First-principles data

According to r²SCAN+rVV10, cubic CdZn₃Te₄ (space group P4̄3m) has a bulk modulus of 49 GPa.
According to r2SCAN, triclinic AgZn₇Hf₈F₄₈ (space group P1̄) has a bulk modulus of 14 GPa.
According to r2SCAN, tetragonal Ba₃SnO₅ (space group I4/mcm) has a bulk modulus of 68 GPa.
According to r2SCAN, SrLaNiO4 (space group I4mm) has a bulk modulus of 151 GPa.
According to r2SCAN, Rb2AgVTe4 (space group Fddd) has a bulk modulus of 15 GPa.
According to r²SCAN+rVV10, Nd7DySe8 (space group Fm-3m) has a bulk modulus of 83 GPa.
At the r2SCAN level, tetragonal InGaBi₂ (space group I4̄2d) shows a bulk modulus of 39 GPa.
According to r2SCAN, HoTl (space group Pm-3m) has a bulk modulus of 63 GPa.
At the r2SCAN level, hexagonal ZrCoSn (space group P6̄2m) shows a bulk modulus of 141 GPa.
At the r2SCAN level, monoclinic FeSi₁₇N₂₄ (space group Pm) shows a bulk modulus of 245 GPa.
At the r2SCAN level, cubic Ta₂NbIr (space group Fm3̄m) shows a bulk modulus of 249 GPa.
According to r2SCAN, triclinic OsZn₁₅Sn₁₆As₂₄N₈ (space group P1) has a bulk modulus of 74 GPa.
According to LDA, orthorhombic NbPdSi (space group Pnma) has a bulk modulus of 226 GPa.
According to r²SCAN+rVV10, tetragonal Ba₉Ge₄O (space group I4/m) has a bulk modulus of 28 GPa.
At the r²SCAN+U level, CeCrSbO6 (space group P-31c) shows a bulk modulus of 175 GPa.
According to r²SCAN+rVV10, tetragonal Ti₄VSiSb₂ (space group I4/mcm) has a bulk modulus of 132 GPa.
At the r²SCAN+rVV10 level, hexagonal Sc₁₀Ge₃Te₃ (space group P6̄2m) shows a bulk modulus of 84 GPa.
At the r2SCAN level, Hg5In2S8 (space group C2) shows a bulk modulus of 42 GPa.
According to r2SCAN, monoclinic SrCa₄O₅ (space group C2/m) has a bulk modulus of 110 GPa.
According to r2SCAN, tetragonal GdCo₂Si₂ (space group I4/mmm) has a bulk modulus of 151 GPa.
At the r²SCAN+rVV10 level, hexagonal K₂HfO₃ (space group P6₃/mcm) shows a bulk modulus of 90 GPa.
At the r²SCAN+rVV10 level, ZnSnF4 (space group P-1) shows a bulk modulus of 47 GPa.
At the r2SCAN level, monoclinic Mg₆AgIn₃ (space group P2₁/m) shows a bulk modulus of 48 GPa.
At the r2SCAN level, B33 TiNi (space group Cmcm) shows a bulk modulus of 168 GPa. Experimentally, TiNi (phase not stated) has a bulk modulus of 140 GPa.
At the r²SCAN+rVV10 level, LiTcSn4 (space group I4/mcm) shows a bulk modulus of 73 GPa.
At the r2SCAN level, rhombohedral Th₃AsN₃ (space group R3̄) shows a bulk modulus of 105 GPa.
At the r²SCAN+U+rVV10 level, orthorhombic MnSn₂O₆ (space group Pbcn) shows a bulk modulus of 213 GPa.
According to r2SCAN, O-form phosphorus pentoxide has a bulk modulus of 43 GPa. Experimentally, P2O5 (amorphous) has a bulk modulus of 24.8 GPa (293 K).
According to r2SCAN, orthorhombic Ca₂Ni₃Si₂ (space group Pmma) has a bulk modulus of 89 GPa.
At the r2SCAN level, monoclinic HfTi₅N₆ (space group C2/m) shows a bulk modulus of 287 GPa.
According to r²SCAN+rVV10, triclinic Ag₇NiSb₈S₈ (space group P1) has a bulk modulus of 34 GPa.
At the r2SCAN level, orthorhombic Y₄Se₃ (space group Cmmm) shows a bulk modulus of 74 GPa.